Computed values

Ca2AgO3 (Immm) was studied in r2SCAN+rVV10, for the best-conducting or the mean polarisation, where its photon energy at which the interband ε_2 reaches 1 for the best-conducting or the mean polarization equals 3.16 eV and its ħω_p of the lowest plasmon (most conductive polarisation or polarisation average) equals 2.30 eV.
CaPtN (P-6m2) was studied in r2SCAN+rVV10, for the best-conducting or the mean polarisation, where its photon energy at which the interband ε_2 reaches 1 for the best-conducting or the mean polarization equals 4.34 eV and its ħω_p of the lowest plasmon (most conductive polarisation or polarisation average) equals 4.06 eV.
Within r2SCAN, for the best-conducting or the mean polarisation, CaGaSi (P63/mmc) is found to have a photon energy at which the interband ε_2 reaches 1 for the best-conducting or the mean polarization of 0.70 eV.
Within r2SCAN+rVV10, for the best-conducting or the mean polarisation, tetragonal YC2 (I4/mmm) is found to have a photon energy at which the interband ε_2 reaches 1 for the best-conducting or the mean polarization of 4.03 eV and a ħω_p of the lowest plasmon (most conductive polarisation or polarisation average) of 3.38 eV.
Sr2N (R-3m) was studied in r2SCAN, for the best-conducting or the mean polarisation, where its photon energy at which the interband ε_2 reaches 1 for the best-conducting or the mean polarization equals 1.57 eV and its ħω_p of the lowest plasmon (most conductive polarisation or polarisation average) equals 1.28 eV.
1T-TaS2 (P-3m1) was studied in r2SCAN, for the best-conducting or the mean polarisation, where its photon energy at which the interband ε_2 reaches 1 for the best-conducting or the mean polarization equals 0.59 eV.
Within r2SCAN, for the best-conducting or the mean polarisation, TiAlB4 (P6/mmm) is found to have a photon energy at which the interband ε_2 reaches 1 for the best-conducting or the mean polarization of 0.51 eV.
Sr2CoScPO3 (P4/nmm) was studied in r2SCAN, for the best-conducting or the mean polarisation, where its photon energy at which the interband ε_2 reaches 1 for the best-conducting or the mean polarization equals 0.89 eV.
TaSeS (P3m1) was studied in r2SCAN+rVV10, for the best-conducting or the mean polarisation, where its photon energy at which the interband ε_2 reaches 1 for the best-conducting or the mean polarization equals 0.51 eV and its ħω_p of the lowest plasmon (most conductive polarisation or polarisation average) equals 21.41 eV.
Within r2SCAN+rVV10, for the best-conducting or the mean polarisation, Ca2GaN (Cmcm) is found to have a photon energy at which the interband ε_2 reaches 1 for the best-conducting or the mean polarization of 0.36 eV.
HfBBr (R3m) was studied in r2SCAN+rVV10, for the best-conducting or the mean polarisation, where its photon energy at which the interband ε_2 reaches 1 for the best-conducting or the mean polarization equals 0.71 eV and its ħω_p of the lowest plasmon (most conductive polarisation or polarisation average) equals 0.53 eV.
Ca2N (R-3m) was studied in r2SCAN+rVV10, for the best-conducting or the mean polarisation, where its photon energy at which the interband ε_2 reaches 1 for the best-conducting or the mean polarization equals 1.93 eV and its ħω_p of the lowest plasmon (most conductive polarisation or polarisation average) equals 1.45 eV.
Within r2SCAN, for the best-conducting or the mean polarisation, CuZrS2 (P3m1) is found to have a photon energy at which the interband ε_2 reaches 1 for the best-conducting or the mean polarization of 0.31 eV.
Within r2SCAN+rVV10, for the best-conducting or the mean polarisation, BaGaSn (P3m1) is found to have a photon energy at which the interband ε_2 reaches 1 for the best-conducting or the mean polarization of 0.45 eV and a ħω_p of the lowest plasmon (most conductive polarisation or polarisation average) of 10.79 eV.
Within r2SCAN, for the best-conducting or the mean polarisation, Lu2SnC (P63/mmc) is found to have a photon energy at which the interband ε_2 reaches 1 for the best-conducting or the mean polarization of 0.85 eV.
CdI2-type ZrTe2 was studied in r2SCAN, for the best-conducting or the mean polarisation, where its photon energy at which the interband ε_2 reaches 1 for the best-conducting or the mean polarization equals 0.62 eV.